Simulation summary

- 3C-AlN: GGA-PBE (remark: doubtful: it includes the strain energy of another functional's geometry) E_form -1.39 eV atom⁻¹; vs lab value: AlN (wurtzite, P63mc): formation enthalpy -318.4 kJ/mol (300 K)
- GaAl5As5P (Pm): GFN1-xTB (tight binding) Hill shear modulus 30.10 GPa, VRH Young's modulus 78.38 GPa, highest phonon frequency at q = 0 for the cell used in the calculation 410.9 cm^-1, E_mix (ref. GaAl5As6 and GaAl5P6, both Pmm2) -11.99 meV per atom